According to DFT-PBEsol, a slab model of the (100) surface of Ti2MoAl3 (about 8 Å thick (on the ordered crystal's own axes), with Si for the outermost Al) has a work function of 3.81 eV. According to DFT-PBEsol, a Pd-for-Ru substitution (site 1 of 3) in Sc6Ru5Fe (space group C2/m) (1 in 10) has a DOS within ~0.4 eV of EF of 0.879 states/eV per atom, a spin polarisation in the vicinity of the Fermi level of -32.36 %, a total spin moment per cell of 3.489 μB and a highest spin magnetic moment among all atomic sites of 1.722 μB. At the HSEsol level, the (10-10) surface plane of Zr3Mn3Ge2Si (space group P-62m) (22.7 Å film) shows a calculated band gap of 0.00 eV. At the vdW-DF3-opt2 level, Sr4Ni2Pt6Si3Ge5 (space group Fmm2) shows a DOS within ~0.4 eV of EF of 0.527 states/eV per atom. At the PET-MAD-S 1.6 (machine-learned potential) level, PdPbF6 (space group R-3m) shows a cell volume per atom of 13.4 A^3/atom. According to WC, the neutral Sr vacancy in strontium hafnate (space group R-3) (30-atom cell, from the pure elements) (remark: doubtful: it includes the strain energy of another functional's geometry) has a ΔEf of 9.34 eV. According to MGGAC, MgNi (space group P63/mmc) has a DOS within ~0.4 eV of EF of 0.691 states/eV per atom. According to DFT (LDA), the (1 0 0) surface plane of Ti6RhCu (space group I4/mmm) (8.5 Å film) has a work function of 3.65 eV. At the DFT-r2SCAN level, the (1 1 0) surface plane of Fe4Co3PtNi2 (space group P4mm) (6.0 Å film) (remark: doubtful) shows a spin polarisation in the vicinity of the Fermi level of -66.96 %. According to revPBE0, In3AlP2Sb2 (space group Fmm2) has a calculated maximum gap around the Fermi energy of 1.363 eV and a calculated gap between the highest occupied and lowest unoccupied levels of 1.363 eV. At the DFT-r2SCAN level, an Ag-for-Ru substitution in CaRuRhC2 (space group I-4m2) (1 in 5) shows a DOS within ~0.4 eV of EF of 0.291 states/eV per atom. According to PBEsol+DMFT, the (100) surface of Fe2Pd3Ni (space group C2/m) (7.9 Å film) has a largest long-lived d-shell local moment in the paramagnetic state of 2.957 μB and a maximum equal-time d-shell moment of 3.044 μB. At the AM05 level, Co4Pt5Cu (space group P4/mmm) shows a ΔEf of -0.07 eV atom⁻¹. According to DFT-r2SCAN, Si substituting for Ge in Zn2GeO4 (space group I41/amd) (1 in 4) has a substitution energy of -3.15 eV. According to PET-MAD-S 1.6 (machine-learned potential), Ge substituting for Si in Ta2MoSi2 (space group P4/mbm) (1 in 12) has a substitution energy of 0.80 eV. At the HSE12s level, the (11-20) surface plane of LaZnSi (space group P6_3/mmc) (6.3 Å film) (remark: doubtful: it includes the strain energy of another functional's geometry) shows a surface energy σ of 1.33 J m-2.